DFT results

non-crystalline ZrO2 layer over a non-crystalline Al2O3 underlayer, Zr atom (bonded to 6 O at 1.94 to 2.64 Å; 2.1 Å from the defect's centre; 4.6 Å into the amorphous ZrO2 from the interface) at an O vacancy (charge +1; spin moment 1 μB; 5.7 Å into the amorphous ZrO2 from the interface) in a stack
functional: PBEsol ΔSCF on HSE06 geometries
remark: atoms' shifts narrowly missed their lab check; one small model of the interface; includes a move of the unpaired electrons, which photoemission may not show
contribution of final-state screening to the zirconium 3d XPS shift compared with the same atom without the defect: -0.34 eV